DFT results

Task: estimate the r2SCAN+rVV10 and r2SCAN result for Rb$_2$P$_2$S$_6$ (Immm).
Answer: average LO phonon energy 23 meV

Q: What does r2SCAN + spin-orbit coupling give for BiAsSe$_3$ (P2$_1$/m) (remark: The undoped crystal's own electrons and holes change the coefficient by 10 μV/K or more up to 10¹⁸ per cm³ at 300 K, up to 10¹⁹ at 600 K and up to 10²⁰ at 900 K, and the second set's often at heavier doping and lower temperature too. Those values hang on the gap, and on giving electrons and holes the same relaxation time. r2SCAN usually makes a gap too narrow. HSE06 gives these bands a gap of 0.30 eV)?
A: The ratio of electrical conductivity to relaxation time along the highest-conductivity axis at 300 K without doping is 0.11 ×10¹⁸ per Ω m s, the ratio of electrical conductivity to relaxation time along the highest-conductivity axis at 600 K without doping is 1.3 ×10¹⁸ per Ω m s, the ratio of electrical conductivity to relaxation time along the highest-conductivity axis at 900 K without doping is 4.0 ×10¹⁸ per Ω m s, the undoped σ/τ along the second-best conducting axis at 300 K is 0.074 ×10¹⁸ per Ω m s, the undoped σ/τ along the second-best conducting axis at 600 K is 0.94 ×10¹⁸ per Ω m s and the undoped σ/τ along the second-best conducting axis at 900 K is 2.7 ×10¹⁸ per Ω m s.

Task: estimate the DFT-r2SCAN result for Re$_2$Ba$_6$ON$_6$ (R$\bar{3}$).
Answer: Ba phonon band center 87 cm^-1, Re phonon band center 144 cm^-1, O phonon band center 237 cm^-1 and N phonon band center 382 cm^-1

Q: What does DFT-r2SCAN give for GaMgYS$_4$ (Imma)?
A: The u$_{rms}$(Y) along a at 298 K is 0.084 Å, the RMS atomic displacement (Y, b axis, 298 K) is 0.098 Å, the rms vibrational amplitude of yttrium in the c direction at 298 K is 0.097 Å, the u$_{rms}$(Mg) along a at 298 K is 0.119 Å, the RMS atomic displacement (Mg, b axis, 298 K) is 0.105 Å and the rms vibrational amplitude of magnesium in the c direction at 298 K is 0.109 Å.

Task: estimate the HSE06 + spin-orbit coupling result for electrons in Te$_3$Se$_4$ (C2/m).
Answer: Seebeck coefficient (1e+18 cm⁻³ doping, 300 K) 1 μV K⁻¹, Seebeck coefficient (1e+19 cm⁻³ doping, 300 K) 1 μV K⁻¹, Seebeck coefficient (1e+20 cm⁻³ doping, 300 K) 2 μV K⁻¹ and Seebeck coefficient (1e+21 cm⁻³ doping, 300 K) 10 μV K⁻¹

Q: What does r2SCAN + spin-orbit coupling give for ScCuCaTe$_2$Se (Cmcm) (remark: The undoped crystal's own electrons and holes change the coefficient by 10 μV/K or more up to 10¹⁸ per cm³ at 600 K and up to 10¹⁹ at 900 K, and the second set's often at heavier doping and lower temperature too. Those values hang on the gap, and on giving electrons and holes the same relaxation time. r2SCAN usually makes a gap too narrow. HSE06 gives these bands a gap of 0.84 eV)?
A: The electrical conductivity per relaxation time σ/τ of the undoped material at 300 K is 0.00030 ×10¹⁸ per Ω m s, the electrical conductivity per relaxation time σ/τ of the undoped material at 600 K is 0.052 ×10¹⁸ per Ω m s and the electrical conductivity per relaxation time σ/τ of the undoped material at 900 K is 0.39 ×10¹⁸ per Ω m s.

Task: estimate the r2SCAN + spin-orbit coupling result for holes in CdZn3S4 (P-43m).
Answer: Seebeck coefficient (1e+18 cm⁻³ doping, 300 K) 599 μV K⁻¹, Seebeck coefficient (1e+19 cm⁻³ doping, 300 K) 402 μV K⁻¹, Seebeck coefficient (1e+20 cm⁻³ doping, 300 K) 218 μV K⁻¹ and Seebeck coefficient (1e+21 cm⁻³ doping, 300 K) 73 μV K⁻¹

Task: estimate the DFT-r2SCAN result for KBS$_2$O$_8$ (P4/ncc) (for T = 300 K).
Answer: lattice contribution to the thermal conductivity parallel to a 0.97 W/(m·K), κ$_{ph}$ ∥ b 0.97 W/(m·K) and LTC along the c-axis 3.9 W/(m·K)